compound; system; method; remark; ΔE_ads for the molecularly adsorbed state (negative = stable) [eV]
amorphous SiO2 surface with an OH density of 4.1 nm⁻²; "(benzene)(1,3-cyclohexadiene)ruthenium adsorbed on a full inhibitor layer of bis(dimethylamino)dimethylsilane (bound by SiMe2(NMe2)2 + H* → SiC4H12N* + C2H7N; 2.1 per nm²), less one molecule per cell,, 1.45 nm² cell"; ωB97M-V//r²SCAN+rVV10; "not checked against measurements; one patch of a glass that a learned potential made; the reference layer relaxed to a lower form; the slab has a lower form"; -0.94